Simulation summary

Within HSE, InZnBa₂ (space group Fm3̄m) is found to have an E_form of -0.3 eV atom⁻¹. SnSi4C2Ge3 (space group Imm2) was studied in GGA-PBEsol, where its E_form equals 0.3 eV atom⁻¹. In₂YCsI₄Br₂ (space group P1) was studied in r²SCAN, where its E_form equals -1.5 eV atom⁻¹. Au₂MgBaSi₂ (space group P3̄m1) was studied in r²SCAN, where its E_form equals -0.5 eV atom⁻¹. SnCuZr (space group P6₃mc) was studied in HSE (remark: doubtful: it includes the strain energy of another functional's geometry), where its E_form equals -0.5 eV atom⁻¹. Within HSE, Ag₄Ti₃ (space group I4/mmm) is found to have an E_form of 0.0 eV atom⁻¹. Within GGA-PBEsol, Be₂Si₂P₃Sb (space group C2) is found to have an E_form of -0.2 eV atom⁻¹. Within LDA, YCaAsS (space group R3m) is found to have an E_form of -2.0 eV atom⁻¹. Within r2SCAN+D3(BJ)-ATM, Li2SiS3 (space group Cc) (remark: doubtful: it includes the strain energy of another functional's geometry) is found to have an E_form of -1.3 eV atom⁻¹. VAsP (space group C2/m) was studied in GGA-PBEsol, where its E_form equals -0.6 eV atom⁻¹. Within HSE, AgGa3 (space group P4/mmm) is found to have an E_form of 0.0 eV atom⁻¹. Zr₃HfS₂Se₄Te₂ (space group Cm) was studied in rVV10, where its E_form equals -1.3 eV atom⁻¹. Within LDA, TaAs2 (space group P6422) is found to have an E_form of -0.2 eV atom⁻¹. Within LDA, AuNaS₃ (space group C2/c) (remark: doubtful: it includes the strain energy of another functional's geometry) is found to have an E_form of -0.4 eV atom⁻¹. Within GGA-PBEsol, SnCa₂S₄ (space group Pbam) is found to have an E_form of -1.5 eV atom⁻¹. Within LDA, IrCaGe₃ (space group I4mm) is found to have an E_form of -0.6 eV atom⁻¹.